Calculated properties

DD-PBE0 on HSE06 geometries run on monoclinic hafnia, S at the O position paired with Nb at the Hf position (SO–NbHf), charge -1, spin 1, on the O site with 3 Hf at a mean 2.08 Å, about C1 symmetry, nucleus: O with 3 Hf at 2.12 to 2.23 Å and 1 Nb at 2.17 Å, 2.17 Å from the atom with the most spin (remark: the sign means little, as η is near 1) finished: quadrupole coupling eQVzz/h of ¹⁷O = -0.54 MHz
r2SCAN on HSE06 geometries run on theta-aluminum oxide, Mg at the Al position paired with Ga at the Al position (MgAl–GaAl), charge +1, spin 1, on the Al site with 4 O at a mean 1.77 Å and the Al site with 6 O at a mean 1.93 Å, about C1 symmetry, nucleus: O with 2 Al at 1.83 to 1.97 Å and 1 Mg at 2.12 Å, with the most spin finished: quadrupole coupling eQVzz/h of ¹⁷O = -10.0 MHz, net spin on the atom (in its Voronoi cell) = 0.621 electrons
r2SCAN on HSE06 geometries run on monoclinic zirconium dioxide, N at the O position paired with C at the O position (NO–CO), charge +2, spin 1/2, on the O site with 3 Zr at a mean 2.09 Å and the O site with 3 Zr at a mean 2.09 Å, about C1 symmetry, nucleus: O with 4 Zr at 2.13 to 2.29 Å, 2.61 Å from the atom with the most spin finished: quadrupole coupling eQVzz/h of ¹⁷O = -0.91 MHz, net spin on the atom (in its Voronoi cell) = 0.020 electrons
r2SCAN on HSE06 geometries run on HZO (Pc), Ti at the Hf position paired with N at the O position (TiHf–NO), polar orthorhombic phase, Hf and Zr in alternate (001) planes, charge 0, spin 1/2, on the O site with 2 Hf and 1 Zr at a mean 2.11 Å, about C1 symmetry, nucleus: O with 2 Zr at 2.03 to 2.15 Å and 1 Hf at 2.14 Å, 2.88 Å from the atom with the most spin (remark: this charge is never the stable one) finished: quadrupole coupling eQVzz/h of ¹⁷O = 1.74 MHz, net spin on the atom (in its Voronoi cell) = 0.018 electrons
PBEsol on HSE06 geometries run on zinc(II) oxide, Li at the Zn position paired with Cu at the Zn position (LiZn–CuZn), charge -1, spin 1/2, about Cs symmetry, nucleus: O with 3 Zn at 1.96 to 1.97 Å and 1 Cu at 2.01 Å, 2.01 Å from the atom with the most spin, mean of 2 alike (remark: the sign means little, as η is near 1) finished: quadrupole coupling eQVzz/h of ¹⁷O = 0.74 MHz